Computed values

CdZn2Se3 (No. 9) was studied in r2SCAN+rVV10, where its square root of the per-axis mean-square displacement (MSD) of Cd at 298 K equals 0.130 Å, its square root of the per-axis mean-square displacement (MSD) of Zn at 298 K equals 0.119 Å and its square root of the per-axis mean-square displacement (MSD) of Se at 298 K equals 0.106 Å. AgGaGeO4 (I-4) was studied in r2SCAN, where its square root of the per-axis mean-square displacement (MSD) of Ag at 298 K equals 0.138 Å, its square root of the per-axis mean-square displacement (MSD) of Ga at 298 K equals 0.090 Å, its square root of the per-axis mean-square displacement (MSD) of Ge at 298 K equals 0.089 Å and its square root of the per-axis mean-square displacement (MSD) of O at 298 K equals 0.112 Å. Within r2SCAN+U, SmCrO4 (No. 98) is found to have a square root of the per-axis mean-square displacement (MSD) of Sm at 298 K of 0.070 Å, a square root of the per-axis mean-square displacement (MSD) of Cr at 298 K of 0.069 Å and a square root of the per-axis mean-square displacement (MSD) of O at 298 K of 0.098 Å. BiScTe3 (No. 160) was studied in r2SCAN+rVV10, where its square root of the per-axis mean-square displacement (MSD) of Bi at 298 K equals 0.115 Å, its square root of the per-axis mean-square displacement (MSD) of Sc at 298 K equals 0.102 Å and its square root of the per-axis mean-square displacement (MSD) of Te at 298 K equals 0.103 Å. Within r2SCAN+rVV10, In3SbS2 (No. 31) is found to have a square root of the per-axis mean-square displacement (MSD) of In at 298 K of 0.137 Å, a square root of the per-axis mean-square displacement (MSD) of Sb at 298 K of 0.099 Å and a square root of the per-axis mean-square displacement (MSD) of S at 298 K of 0.133 Å. AlPSe3S (P1) was studied in r2SCAN+rVV10, where its square root of the per-axis mean-square displacement (MSD) of Al at 298 K equals 0.106 Å, its square root of the per-axis mean-square displacement (MSD) of P at 298 K equals 0.096 Å, its square root of the per-axis mean-square displacement (MSD) of Se at 298 K equals 0.115 Å and its square root of the per-axis mean-square displacement (MSD) of S at 298 K equals 0.115 Å. TmCrO4 (I4122) was studied in r2SCAN+U, where its square root of the per-axis mean-square displacement (MSD) of Tm at 298 K equals 0.067 Å, its square root of the per-axis mean-square displacement (MSD) of Cr at 298 K equals 0.064 Å and its square root of the per-axis mean-square displacement (MSD) of O at 298 K equals 0.093 Å. Within r2SCAN, NaAlW2O8 (C2/c) is found to have a square root of the per-axis mean-square displacement (MSD) of Na at 298 K of 0.141 Å, a square root of the per-axis mean-square displacement (MSD) of Al at 298 K of 0.084 Å, a square root of the per-axis mean-square displacement (MSD) of W at 298 K of 0.084 Å and a square root of the per-axis mean-square displacement (MSD) of O at 298 K of 0.117 Å.